Calculated properties

[r2SCAN+rVV10] Wulff-shaped particle of α-PbO2-type (Pbcn) GeO2, water chemical potential of -1.5 eV referenced to the isolated H2O molecule at 0 K, from bulk and surface energies alone (remark: this method missed its lab check; rough under about 2 nm): equivalent sphere diameter below which it is more stable than the rutile (P42/mnm) phase (at that phase's density) = 0.60 nm